crystal	symmetry	system	functional	remark	result	measured
Li2BaSrBr6	P4/mmm	-	PBE+D3	-	hole conductivity effective mass (directional harmonic mean) 0.726 m₀	-
rock-salt NaCl	-	-	DFT-r2SCAN	-	hole conductivity effective mass (directional harmonic mean) 1.323 m₀	-
zinc-blende gallium(III) arsenide	F4̄3m, cubic	+1% (110) biaxial strain	TASK	-	hole conductivity effective mass (directional harmonic mean) 0.149 m₀	unstrained GaAs (F-43m): hole mass = 0.5 m_e (298 K)
MgCd3SSe3	R3m	-	DFT-PBEsol	-	hole conductivity effective mass (directional harmonic mean) 0.258 m₀	-
Ba3HfTi2O9	P4/mmm	-	DFT (LDA)	doubtful	hole conductivity effective mass (directional harmonic mean) 1.165 m₀	-
rhombohedral GaInO₃	R3c, rhombohedral	+1.5% (0001) biaxial strain	WC	-	hole conductivity effective mass (directional harmonic mean) 1.562 m₀; strain energy per atom 5.829 meV atom⁻¹; mean biaxial stress (tension positive) 5.449 GPa	-
monoclinic InPS₂Te₂	C2, monoclinic	-1% (001) biaxial strain	r²SCAN+D3(BJ)	-	hole conductivity effective mass (directional harmonic mean) 0.657 m₀	-
ilmenite-type calcium tin oxide	-	-	RPBE	doubtful	hole conductivity effective mass (directional harmonic mean) 2.496 m₀	-